Calculated properties

Within DFT (PBEsol), N3 V1 W2 in P-6m2, no. 187 is found to have a volume of 10 Å³ per atom.
ordered Cu3P0.5As0.5 in P4/mmm, no. 123 was studied in DFT (PBEsol), where its lattice constant a equals 3.648 Å, its lattice constant c equals 7.268 Å, its density equals 8.364 g/cm³ and its mean distance to the nearest neighbour equals 2.541 Å.
Mg5 O7 Sn2 in C2/m, no. 12 was studied in optB86b-vdW, where its computed band gap equals 1.1 eV.
Co1 Ir1 Pt1 Ru1 Si8 in Pmm2, no. 25 (ε_biax = -2.4% in the (001) plane) was studied in PET-OMat-S (machine-learned potential), where its volume equals 15 Å³ per atom.
F1 S3 Sc1 Sr2 in I4mm, no. 107 (under 3 GPa) was studied in revPBE (remark: doubtful), where its hole mass (harmonic mean over directions) equals 0.561 m_e.
L12 Ni3Mn in Pm-3m was studied in PET-OMat-S (machine-learned potential) (remark: without LO-TO splitting), where its top optical phonon equals 287 cm⁻¹.
Measurements on GaPO4 (P3121) find a density of 3570 kg/m³. GaPO4 in I-4 was studied in r2SCAN meta-GGA, where its density equals 3.049 g/cm³, its mean distance to the nearest neighbour equals 1.580 Å, its lattice constant a equals 4.914 Å, its lattice constant c equals 7.431 Å and its mean distance from the Ga site to its 4 nearest neighbours equals 1.826 Å.
Within r2SCAN meta-GGA, SnWO5 in Pmc21 (+1% uniaxial strain along [001]) is found to have a lowest optical phonon at the zone centre (negative if imaginary) of 38.57 cm⁻¹, a mean electronic relative permittivity of 3.557 and a long-wavelength refractive index (mean over directions) of 1.886.
ordered ZnSn0.5Ge0.5O3 in R3, no. 146 (ε_biax = +2% in the (0001) plane) was studied in DFT (PBE), where its energy relative to the unstrained cell equals 9.692 meV/atom and its mean in-plane stress, positive in tension equals 7.038 GPa.
Al1 Cu1 Pt1 in P3m1, no. 156 was studied in PET-OMat-S (machine-learned potential), where its lowest optical phonon at the zone centre (negative if imaginary) equals 87.02 cm⁻¹.
Within r2SCAN meta-GGA, cuprostibite (Cu2Sb) ((001) biaxial strain, ε_∥ = +1.5%, ε_⊥ = 0) is found to have a density of states within about 0.2 eV of the Fermi level of 0.287 states/eV per atom, an energy relative to the unstrained cell of 4.698 meV/atom and a mean in-plane stress, positive in tension of 2.945 GPa.
C1 N1 Nb1 Ta1 in Pmn21, no. 31 was studied in PET-OMat-S (machine-learned potential), where its energy relative to the Cm order with 75% unlike pairs equals 0.937 meV/atom.